{"formula": "Ag4 Ga1 Zn1", "sg": "Pnma", "xc": "r2SCAN", "ρ [g/cm³]": 9.55, "decomposition energy ΔEd (compound minus competing phases) [meV/atom]": -10, "crystal binding energy relative to isolated atoms [eV/atom]": 2.67, "D(EF) [per eV per atom]": 0.22}
{"formula": "Ta1 W7", "sg": "P4/mmm", "xc": "r2SCAN", "ρ [g/cm³]": 18.90, "decomposition energy ΔEd (compound minus competing phases) [meV/atom]": 2, "crystal binding energy relative to isolated atoms [eV/atom]": 8.02, "D(EF) [per eV per atom]": 0.31}